Q: What does r²SCAN+rVV10 give for a free-standing (111) film of 5 cation layers cut from cubic P-43m HfO2 (with 1 HF taken up on each face per 44 Å² cell) (remark: not checked against measurements; the film left that phase as it relaxed, and what it became depends on the search)?
A: The surface excess energy per unit area relative to the parent crystal and gaseous HF at 0 K, averaged over both sides is 0.557 J/m² and the excess energy over the bulk monoclinic (P21/c) polymorph and free HF molecules at 0 K is 306.4 meV per cation.

Task: estimate the r²SCAN+rVV10 result for a free-standing (111) film of 5 cation layers cut from polar orthorhombic (Pca21) ZrO2 (polar axis c, with 2 × (OH⁻ added on the positive face and H⁺ added on the negative face) per 46 Å² cell) (remark: not checked against measurements; includes the effect of the field from its faces' net charge).
Answer: surface excess energy per unit area relative to the parent crystal and gaseous H₂O at 0 K, averaged over both sides 0.867 J/m², excess energy over the bulk monoclinic (P21/c) polymorph and free H₂O molecules at 0 K 282.5 meV per cation and total-energy change per pair of compensating surface charges, relative to the bare film, with H₂O consumed (negative if favored) -2.060 eV